{"compound": "α-aluminum(III) oxide", "system": "zinc–zinc defect pair (Zn_Al–Zn_Al), charge +1, spin 3/2, about C1 symmetry, nucleus: Al with 6 O at 1.83 to 1.98 Å, 1.95 Å from the atom with the most spin", "method": "PBEsol on HSE06 geometries", "remark": "the ground state is unsure", "quadrupole coupling constant CQ(²⁷Al) [MHz]": 2.85, "N↑ − N↓ in the atom's Voronoi cell [electrons]": -0.006}
{"compound": "wurtzite aluminium nitride", "space_group": "P6₃mc", "system": "oxygen–silicon defect pair (O_N–Si_Al), charge +1, spin 1/2, about Cs symmetry, nucleus: Al with 4 N at 1.87 to 1.90 Å, 6.38 Å from the atom with the most spin, mean of 2 alike", "method": "PBEsol on HSE06 geometries", "remark": "this charge is never the stable one", "quadrupole coupling constant CQ(²⁷Al) [MHz]": 2.04, "N↑ − N↓ in the atom's Voronoi cell [electrons]": 0.002}